Compound; Space group; Case; Theory; Remark; Result
GdYCuO4; Cmcm; -; DFT-r2SCAN; -; "density of states within about 0.4 eV of the Fermi energy 0.110 states/eV per atom; electron spin polarization in an energy window around EF 1.30 %; maximum atom-resolved spin moment 6.910 Bohr magnetons"
BaSrTaNbO6; F-43m; -; WC; -; density of states within about 0.4 eV of the Fermi energy 0.260 states/eV per atom
H2I3; Fdd2; S atom occupying an I lattice site (S_I) (site 1 of 2), 1 out of 18; r²SCAN+D3(BJ); doubtful: it includes the strain energy of another functional's geometry; substitutional energy 1.2 eV
Hf4NbMoN6; Amm2; -; mBEEF; -; density of states within about 0.4 eV of the Fermi energy 0.299 states/eV per atom
K2SiAs2; Ibam; Al atom occupying a Si lattice site (Al_Si), 1 out of 10; DFT-HSE06; -; "theoretical largest eigenvalue gap in the neighborhood of the Fermi level 1.719 eV; theoretical energy of the lowest unoccupied state relative to the highest occupied state 0.000 eV"
Sc4C2SSe; P-6m2; (11-20) face, thickness t = 6.9 Å; HISS+SOC; -; theoretical Eg^dir 2.142 eV
MgCd5S2Se4; R3; As atom occupying a Se lattice site (As_Se) (next to 3 Cd and 1 Mg), 1 out of 8; DFT-HSE06; -; "theoretical largest eigenvalue gap in the neighborhood of the Fermi level 0.666 eV; theoretical energy of the lowest unoccupied state relative to the highest occupied state 0.666 eV; total magnetic moment per cell 1 Bohr magnetons; maximum atom-resolved spin moment 0.417 Bohr magnetons"
MoPt9In2; P4/mmm; -; DFT-r2SCAN; -; "lattice parameter along the a axis 3.984 Å; lattice constant c 12.00 Å"
Be2Zn3Se5; R3m; neutral Be-on-Zn antisite defect (Be_Zn) (site 2 of 3), 40-atom simulation cell, with respect to the elemental phases; DFT-HSE06; -; defect formation energy -0.1 eV
rocksaline MgMoN2; -; Sr atom occupying a Mo lattice site (Sr_Mo), 1 out of 8; DFT-PBEsol; -; theoretical energy of the lowest unoccupied state relative to the highest occupied state 0.000 eV
ScPt2Zn; I-4m2; (100) face, thickness t = 7.6 Å; SCAN+rVV10; doubtful: it includes the strain energy of another functional's geometry; surface energy per unit area 2.1 J/m^2
Sn2GeSi; Cm; neutral Sn vacancy (V_Sn) (next to 3 Ge and 1 Sn), periodic cell with 24 atoms; optB88-vdW; -; density of states within about 0.4 eV of the Fermi energy 0.192 states/eV per atom
KLiPdCl6; P312; (11-20) face, thickness t = 9.4 Å; rSCAN; doubtful: it includes the strain energy of another functional's geometry; surface energy per unit area 0.4 J/m^2
ZrMoSe4; Cm; 2D sheet, 1-layer-thick film; DFT (LDA); -; ionization potential (IP) 6.0 eV
hP12-WB2; -; Se atom occupying a B lattice site (Se_B) (site 3 of 3), 1 out of 32; DFT-r2SCAN; -; substitutional energy 4.9 eV
Y3TaPt12; P4/mmm; neutral Ta-on-Y antisite defect (Ta_Y) (site 2 of 2), periodic cell with 32 atoms; DFT-r2SCAN; -; density of states within about 0.4 eV of the Fermi energy 0.315 states/eV per atom